{"formula": "tetragonal Sc4HfTiCo6", "sg": "I4/mmm", "xc": "DFT (PBEsol)", "wavenumber of the lowest-lying optical phonon at the Brillouin zone centre (negative if imaginary) [1/cm]": 85.62}
{"formula": "rocksalt zirconium monocarbide", "case": "biaxially strained by -3% in the (110) plane", "xc": "DFT-LDA", "wavenumber of the lowest-lying optical phonon at the Brillouin zone centre (negative if imaginary) [1/cm]": 448.7}
{"formula": "Ni4Au", "sg": "R-3m", "case": "at 4 GPa", "xc": "CHGNet 0.3.0 (machine-learned potential)", "wavenumber of the lowest-lying optical phonon at the Brillouin zone centre (negative if imaginary) [1/cm]": 20.85}
{"formula": "tetragonal Pb2SnGeP4", "sg": "I-4", "case": "constrained to the Cd2SnGeP4 lattice", "xc": "PET-MAD-S 1.6 (machine-learned potential)", "wavenumber of the lowest-lying optical phonon at the Brillouin zone centre (negative if imaginary) [1/cm]": -92.93}
{"formula": "rocksalt scandium mononitride", "case": "[111] axis strained uniaxially by +4.5%", "xc": "WC", "wavenumber of the lowest-lying optical phonon at the Brillouin zone centre (negative if imaginary) [1/cm]": 275.3}
{"formula": "AlIn3Te4", "sg": "Pm-3m", "xc": "DFT (PBEsol)", "wavenumber of the lowest-lying optical phonon at the Brillouin zone centre (negative if imaginary) [1/cm]": 34.27}
{"formula": "tetragonal K3In2Br5", "sg": "I4/mmm", "case": "+2.25% [110]/[001] shear strain", "xc": "hybrid DFT (HSE06)", "wavenumber of the lowest-lying optical phonon at the Brillouin zone centre (negative if imaginary) [1/cm]": 16.14}
{"formula": "KCoO2", "sg": "P4/nmm", "case": "+2% biaxial strain in the (001) plane, other dimensions held", "xc": "PET-OMat-S (machine-learned potential)", "remark": "not the ground state", "wavenumber of the lowest-lying optical phonon at the Brillouin zone centre (negative if imaginary) [1/cm]": 117.6}